Computed values

With vdW-DF-cx, we obtain for Rb2KRhCl6 in P-3m1 (remark: doubtful: it includes the strain energy of another functional's geometry) a ΔE_f of -1.59 eV atom⁻¹.
Calculations on rhombohedral BaLa2Co in R3m, no. 160 with vdW-DF-cx (remark: doubtful: it includes the strain energy of another functional's geometry) yield a ΔE_f of -0.02 eV atom⁻¹.